Computed values

Task: estimate the r2SCAN on r2SCAN+rVV10 geometries result for a surface O atom (bonded to H and 2 Al, and to Hf of the adsorbate; donating 2 H bonds to O; level with the adsorbate-free surface's top heavy atom; one of 3 alike) beside intact adsorbed HfBr4 on surface-hydroxylated (0001) α-Al₂O₃ (areal density of bridging OH = 15.3 nm⁻²) (θ = 0.73 nm⁻²).
Answer: Bader charge of O (ground state) -1.48 e, Bader charge of O (with the core hole, counting its charge) -0.94 e and range of the initial-state O 1s shifts over the like atoms (highest less lowest) 0.24 eV

Q: What does B2GP-PLYP-D3(BJ)//ωB97X-D3(BJ) give for the EI fragmentation YCl₃(PH₃) + e⁻ → [PH₃]⁺ + YCl₃ + 2e⁻ (gas phase) (remark: not checked against measurements)?
A: The thermochemical threshold energy at 0 K is 10.65 eV.

Q: What does ωB97M-V/SMD//B3LYP-D4 with no outer waters give for the aqueous conversion of [Cu(C2H3O2)(H2O)5]⁺ (octahedral, doublet, ligand bound by 1 carboxyl O) to [Cu(C2H3O2)(H2O)3]⁺ (square pyramidal, doublet, ligand bound by 2 carboxyl O) (balanced by liquid water; ligand, in any protonation state: acetate) (remark: not checked against measurements)?
A: The standard Gibbs energy change at 25 °C is 4.7 kJ/mol.

Task: estimate the LAK on r2SCAN geometries result for an H atom (neighbours In at 2.21 Å (which has 5 O); nearest O at 2.60 and 2.63 Å; H at 0.843 Å) at an O vacancy holding two H (charge +1; as H2; the missing O was bonded to 3 Ga; nearest metals Ga at 1.8 Å, Ga at 2.2 Å, Ga at 2.3 Å, Ga at 3.3 Å and In at 3.4 Å) in amorphous In-Ga oxide (In:Ga = 1:1) (remark: a learned potential made the glass; it may ionize in a larger cell; this form is never the stable one in HSE06).
Answer: net s spin on the atom (in its PAW sphere) 0.046 electrons

Q: What does transition-state theory on r2SCAN+rVV10 give for MoO2Cl2 adsorbed on a full inhibitor layer of (dimethylamino)trimethylsilane (bound by SiMe3(NMe2) + H* → SiC3H9* + C2H7N; 2.7 per nm²), less one molecule per cell, on amorphous MoO3 with 4.1 OH per nm² (a model of molybdenum's native oxide) (1.46 nm² cell) (remark: not checked against measurements; one patch of a glass that a learned potential made; with estimated vibrations)?
A: The Arrhenius activation energy of molecular desorption (400 °C) is 0.94 eV, the log10 of the prefactor of molecular desorption in s⁻¹ (400 °C) is 18.1, the log10 of the rate constant of molecular desorption in s⁻¹ (250 °C) is 9.1, the log10 of the rate constant of molecular desorption in s⁻¹ (400 °C) is 11.1 and the log10 of the rate constant of molecular desorption in s⁻¹ (550 °C) is 12.4.

Q: What does B2GP-PLYP-D3(BJ)//ωB97X-D3(BJ) give for the GeFCl₂⁻ + Cl dissociation channel of electron attachment to an isolated GeFCl₃ molecule (remark: not checked against measurements)?
A: The thermochemical threshold energy at 0 K is 0.04 eV.

Q: What does r²SCAN give for an O atom (bonded to 3 In and 1 Ga; 3.65 Å from the defect) at interstitial H (charge +1; as a hydroxyl; nearest metals Ga at 2.5 Å, In at 2.7 Å, Ga at 2.9 Å, Ga at 3.2 Å and In at 3.2 Å) in amorphous In-Ga oxide (In:Ga = 3:1) (remark: such values missed their lab check; a learned potential made the glass)?
A: The quadrupole coupling C_Q of ¹⁷O is -3.59 MHz and the field-gradient asymmetry η is 0.06.

Q: What does r2SCAN+rVV10 give for the band of the bend of GeH bonded to Ge and two Si (the lower in wavenumber of 2 such; one mode per cell) at the reacting site after the step H2O(g) → OH* + H* (at the two atoms of one dimer (bare Ge and bare Ge)) on Si (001) (2×1 phase, H-capped elsewhere) (simulation cell of 2.4 nm²) (remark: the product may have lower forms)?
A: The harmonic wavenumber is 535 cm-1 and the harmonic wavenumber with D in place of H is 383 cm-1.

Task: estimate the optB88-vdW//rev-vdW-DF2 result for Al–CH₃CH(CH₂)CH₃ bond cleavage in Al(CH₃CH(CH₂)CH₃)2Cl* giving Al(CH₃CH(CH₂)CH₃)Cl* + CH₃CH(CH₂)CH₃* on the Al termination of RuAl(100) (remark: this method puts whole depositions too far uphill).
Answer: reaction energy (each species adsorbed separately) 0.27 eV

Q: What does r2SCAN+rVV10 give for the reaction [C2H3O2]* + Ti(NMe2)4 → NMe2* + [C2H3O2]Ti(NMe2)3 (Ti(NMe2)4 = tetrakis(dimethylamido)titanium) at a full inhibitor layer of acetic acid (bound by AcOH + OH* → C2H3O2* + H2O; 3.4 per nm²) on a-SiO₂ slab with 4.1 surface OH per nm² (supercell area of 1.45 nm²) (remark: not checked against measurements; from a constrained structure, not a true saddle; one patch of a glass that a learned potential made; the slab has a lower form)?
A: The transition-state energy (relative to the separated reactants) is -0.07 eV and the activation barrier (from the adsorbed state) is 0.67 eV.

Q: What does transition-state theory on optB88-vdW//r2SCAN+rVV10 give for H2 adsorbed on a full inhibitor layer of benzaldehyde (bound by benzaldehyde → C7H5O* + ½ H2; 2.0 per nm²) on clean W(110) surface (1.48 nm² slab cell, gas phase at 10 Pa) (remark: r2SCAN+rVV10 missed its lab check on layers' densities and losses)?
A: The log10 of the equilibrium fractional coverage by the intact molecule, ignoring reactions (250 °C) is -8.6.

Q: What does LAK on r2SCAN geometries give for a Zn atom (bonded to 4 O; to 5 O without the defect; 2.93 Å from the defect) at an O vacancy holding one H (charge -1; as H on metal; the missing O was bonded to 1 In, 1 Ga and 2 Zn; nearest metals Ga at 1.7 Å, Zn at 2.1 Å, In at 2.5 Å, Zn at 2.9 Å and Zn at 3.5 Å) in a-In–Ga–Zn–O with cation ratio In:Ga:Zn = 4:2:3 (remark: such values missed their lab check; a learned potential made the glass; it may ionize in a larger cell; metals trap two of the electrons, and in HSE06 such forms are almost never as stable as charge +1; the sign means little, as η is near 1)?
A: The quadrupole coupling C_Q of ⁶⁷Zn is 20.4 MHz.

Q: What does r²SCAN give for TiPdSi in Pnma (r²SCAN geometry, b < a < c setting)?
A: The ballistic conductance per area (across the (001) plane) is 0.0699 ×10¹⁵ S/m², the ballistic conductance per area (across the (100) plane) is 0.0636 ×10¹⁵ S/m², the ballistic conductance per area (across the (010) plane) is 0.0775 ×10¹⁵ S/m², the ballistic conductance per area (across the (110) plane) is 0.0761 ×10¹⁵ S/m², the ballistic conductance per area (across the (101) plane) is 0.0639 ×10¹⁵ S/m² and the ballistic conductance per area (across the (011) plane) is 0.0761 ×10¹⁵ S/m².

Q: What does harmonic transition-state theory on rev-vdW-DF2 give for the elementary step SiHF₃* + * → SiHF₂* + F* on CoSi₂(111) with Si termination (remark: this method missed its lab check on barriers)?
A: The log10 of the forward rate constant in s⁻¹ (200 °C) is 2.0, the log10 of the forward rate constant in s⁻¹ (300 °C) is 3.7, the log10 of the forward rate constant in s⁻¹ (400 °C) is 4.9, the log10 of the backward rate constant in s⁻¹ (300 °C, per site at unit coverages) is 1.9 and the log10 of the reaction probability per collision from the gas (300 °C) is -10.0.

Q: What does transition-state theory on rev-vdW-DF2//r2SCAN+rVV10 give for the reaction Ru(tmm)(CO)3 → Ru(tmm)(CO)2* + CO (Ru(tmm)(CO)3 = tricarbonyl(trimethylenemethane)ruthenium) at a full inhibitor layer of ethanol (bound by EtOH + OH* → C2H5O* + H2O; 4.7 per nm²) on a-Ta₂O₅ slab with 4.7 surface OH per nm² (1.27 nm² slab cell, gas phase at 10 Pa) (remark: not checked against measurements; a surface atom is drawn up, over an unknown barrier; from a constrained structure, not a true saddle; one patch of a glass that a learned potential made; the slab has a lower form; with estimated vibrations)?
A: The log10 of the rate constant of the reaction from the adsorbed state in s⁻¹ (250 °C) is -21.8.

Q: What does harmonic transition-state theory on RPBE//rev-vdW-DF2 give for the reaction MoH2Cp2* + H* → MoHCp2* + H2* on Si-terminated hexagonal MoSi2(10-11)?
A: The log10 of the forward rate constant in s⁻¹ (200 °C, per site at unit coverages) is 3.3, the log10 of the forward rate constant in s⁻¹ (300 °C, per site at unit coverages) is 4.9 and the log10 of the forward rate constant in s⁻¹ (400 °C, per site at unit coverages) is 6.1.

Q: What does GGA-PBEsol give for a fully strained (unrelaxed in-plane) epitaxial Rh layer on Pd(111) (remark: the same calculation in r2SCAN+rVV10 missed its lab check on wetting)?
A: The energy per atom to add monolayer 1 from the unstrained bulk metal (negative if it wets) is 0.48 eV, the energy per atom to add monolayer 2 from the unstrained bulk metal is -0.01 eV, the energy per atom to add monolayer 3 from the unstrained bulk metal is -0.03 eV, the change in surface energy from the first monolayer, against the bulk metal is 1.19 J/m², the binding energy per atom of the first monolayer against free atoms (positive if bound) is 6.19 eV and the energy per atom to bury the first monolayer under the substrate's top layer is -0.31 eV.

Task: estimate the PBE0-D3(BJ)//ωB97X-D3(BJ) result for e + In(OH)₂ → OH + In(OH)+ + 2e (dissociative ionization, gas phase) (remark: not checked against measurements).
Answer: thermochemical threshold energy at 0 K 10.69 eV

Task: estimate the PW6B95-D3(BJ)//ωB97X-D3(BJ) result for the gas-phase ligand exchange Mo(N(CH3)2)4 + BH3 → MoH(N(CH3)2)3 + BH2N(CH3)2 (remark: not checked against measurements).
Answer: transition-state enthalpy at 298 K (relative to the separated reactants, singlet path, step 2 of 2) -98.3 kJ/mol

Task: estimate the r²SCAN result for a Zn atom (bonded to 4 O; 3.88 Å from the defect) at interstitial H (charge -1; as H on metal; nearest metals Zn at 1.6 Å, Zn at 1.7 Å, In at 2.3 Å, Ga at 3.3 Å and Zn at 3.5 Å) in amorphous InGaZnO₄ with a low mass density of 5.53 g cm⁻³ (remark: such values missed their lab check; a learned potential made the glass; usually not the lowest form at this charge; the sign means little, as η is near 1).
Answer: quadrupole coupling C_Q of ⁶⁷Zn 18.1 MHz and field-gradient asymmetry η 0.91

Task: estimate the LAK on r2SCAN geometries result for an In atom (neighbours O at 2.08, 2.10, 2.14, 2.16 and 2.16 Å; nearest metal Zn at 2.93 Å; 5.45 Å from the defect) at an O vacancy (charge +1; the missing O was bonded to 2 In and 2 Zn; nearest metals In at 1.8 Å, Zn at 1.8 Å, Zn at 2.4 Å, In at 2.4 Å and Zn at 3.7 Å) in a-In–Ga–Zn–O with cation ratio In:Ga:Zn = 2:1:3 (remark: not checked against measurements; a learned potential made the glass; it may ionize in a larger cell; the isotropic part lacks core polarization; this form is never the stable one in HSE06).
Answer: isotropic ¹¹⁵In hyperfine coupling 51.4 MHz, principal ¹¹⁵In hyperfine value (smallest in size) 48.3 MHz, principal ¹¹⁵In hyperfine value (middle in size) 48.7 MHz and principal ¹¹⁵In hyperfine value (largest in size) 57.1 MHz

Task: estimate the LDA result for gadolinium-doped tetragonal Hf₀.₅Zr₀.₅O₂ (space group P42/nmc) with Gd on 12.5% of its cation sites and compensating vacancies on 3.12% of its O sites (in-plane cell vectors of the polar phase's (111) plane scaled by +2% biaxial strain, own orientation of lowest energy, one special quasi-random Hf₁₄Zr₁₄Gd₄O₆₂ cell) (remark: not checked against measurements; the tetragonal cell is distorted, and is tetragonal only on average; 4f levels left out).
Answer: calculated band gap (counting any defect levels) 3.88 eV

Q: What does HSE give for a Ptᵢ center in 4H-SiC (net magnetization 0 μB (q = 0), 1 μB (q = -1)) (remark: from an extrapolated curve; such barriers missed their lab check, and real ones can be far lower)?
A: The Marcus capture barrier (electron capture at charge 0) is 0.05 eV and the Marcus capture barrier (hole capture at charge -1) is 1.64 eV.

Q: What does PBEsol on rescaled r2SCAN geometries give for a free-standing (110) slab, 2.95 nm thick, of RhAl in Pm3̄m (14 atomic layers thick, [001] transport direction, T = 300 K) (remark: not checked against measurements)?
A: The ballistic conductance per width (Fermi level shifted by -0.2 eV) is 17.6 G₀/nm, the ballistic conductance per width (Fermi level shifted by -0.1 eV) is 18.4 G₀/nm, the ballistic conductance per width (Fermi level shifted by +0.1 eV) is 20.0 G₀/nm and the ballistic conductance per width (Fermi level shifted by +0.2 eV) is 22.0 G₀/nm.

Q: What does GGA-PBEsol give for the (S_N–V_N) defect complex in GaN (in the most stable geometry along its diffusion pathway) (remark: the pair may not be bound; a rival form or path lies close; not checked against measurements)?
A: The lowest principal value of the elastic dipole (positive if it expands the crystal) (charge +2, Fermi level at the valence band top) is 11.5 eV, the middle principal value of the elastic dipole (positive if it expands the crystal) (charge +2, Fermi level at the valence band top) is 14.3 eV and the highest principal value of the elastic dipole (positive if it expands the crystal) (charge +2, Fermi level at the valence band top) is 17.3 eV.

Q: What does r2SCAN+rVV10 in VASP give for Mo(NtBu)2(NMe2)2 adsorbed on amorphous HfO2 with 6.7 OH per nm² (adsorbed without dissociation, 0.42/nm²) (remark: not checked against measurements; one small patch, and a learned potential made the glass; at best metastable, as a reacted form is lower in r2SCAN+rVV10)?
A: The adsorption energy (negative if bound) is -1.73 eV.

Q: What does harmonic transition-state theory on r2SCAN+rVV10//rev-vdW-DF2 give for the elementary step CHC* → CH* + C* on Mo₅Si₃(110) with Si termination (remark: the same calculation in rev-vdW-DF2 missed its lab check on barriers; the barrier may be far too high, as the path may not begin at the reactant's lowest pose)?
A: The log10 of the forward rate constant in s⁻¹ (200 °C) is -6.0, the log10 of the forward rate constant in s⁻¹ (300 °C) is -2.8, the log10 of the forward rate constant in s⁻¹ (400 °C) is -0.5 and the log10 of the backward rate constant in s⁻¹ (300 °C, per site at unit coverages) is -0.5.

Task: estimate the optB86b-vdW on r2SCAN geometries result for vacancy-mediated Co diffusion in TaN in P6̄m2 (on the Ta sublattice, in a pair with one Ta vacancy) (remark: the same calculation in r2SCAN missed its lab check).
Answer: activation energy of diffusion at a fixed vacancy concentration 2.51 eV

Q: What does rev-vdW-DF2 give for CH₃C(C)C(CH₃)CO/Ru(101̄5)?
A: The shortest bond from adsorbate C to surface Ru is 1.99 Å, the shortest bond from adsorbate O to surface Ru is 2.12 Å, the longest C-C bond length within the adsorbate is 1.51 Å and the C-O bond length within the adsorbate is 1.35 Å.

Task: estimate the r2SCAN+rVV10 result for the reaction H* + H* → H2(g) (recombinative desorption) at the two atoms of one dimer (Ge-H and Ge-H) on Si₀.₅Ge₀.₅(001)-(2×1) at the Si in-plane lattice parameter (ε = −2.0%), otherwise clean (surface supercell of 2.36 nm²) (remark: not checked against measurements; one random arrangement of the alloy; other bonds change too; the surface rearranged as it relaxed).
Answer: reaction energy (to the separated products) 1.22 eV, reaction energy (to the adsorbed products, before desorption) 1.15 eV and desorption energy of the gaseous product 0.07 eV

Task: estimate the ωB97X-D3(BJ) result for gaseous CoH2F⁻ (quartet, anion of: fluorodihydridocobalt) (remark: a structure keeps a stray imaginary mode).
Answer: Hirshfeld charge on the Co atom -0.01 e, Hirshfeld charge on each H atom -0.26 e, Hirshfeld charge on the F atom -0.46 e, Hirshfeld spin population on the Co atom 2.76, Hirshfeld spin population on each H atom 0.07 and Hirshfeld spin population on the F atom 0.10

Task: estimate the CCSD(T)//ωB97X-D3(BJ) result for e + MoCl₂(OH) → OH + MoCl₂+ + 2e (dissociative ionization, gas phase) (remark: not checked against measurements).
Answer: thermochemical threshold energy at 0 K 12.92 eV